Simulation summary

compound	system	functional	electron affinity [eV]
SnZr2S6	sheet	WC	6.04